an extra Ag atom in amorphous MoN, relaxed from the largest voids, mean over sites
functional: PBEsol on r2SCAN geometries
remark: not checked against measurements; a learned potential made the glass
solution energy (against bulk Ag): 1.90 eV

phosphosilicate glass (PSG) with P:Si = 1:8 (Si32P4O74 model), one HCl molecule, at the minimum-energy site of one simulation cell, centre 2.96 Å from the closest atom of the guest-free glass, closest contact H···O = 1.76 Å
functional: PBE0-D3(BJ) on r2SCAN+rVV10 geometries
remark: not checked against measurements; the glass is a bond-switching model; for the intact gas, which may also react with the glass
solution energy (from the free gas, negative if bound): -0.47 eV

one excess Na atom in methyl-terminated silicate glass (SiCOH) having 2 methyl groups per 3 Si atoms, charge +1, Fermi level at the gap centre, ⟨lowest-energy site⟩ averaged over the simulation cells
functional: PBEsol on r2SCAN geometries
remark: not checked against measurements; the glass is a bond-switching model
solution energy (against bulk Na): -1.25 eV
solution energy (against a free Na atom): -2.40 eV

Rh (space group Fm-3m, #225), substitutional Hf dopant (HfRh)
functional: r2SCAN
remark: not checked against measurements
solution energy (against bulk Hf): -2.61 eV